Simulation summary

We ran the study of a defect (r2SCAN+rVV10, against HSE06's band edges) on interstitial H in CsCuAu2S2 (P-31m) and found that its defect formation enthalpy at mid-gap E_F under the growth conditions most favourable to the defect is 1.98 eV and its formation energy of H_i⁺ at the VBM is 1.07 eV.

We ran the study of a defect (r2SCAN, against HSE06's band edges) on K on Ba's site in RbBa3(N3)Te3 (P2/m) and found that its defect formation enthalpy at mid-gap E_F under the growth conditions most favourable to the defect is 0.84 eV.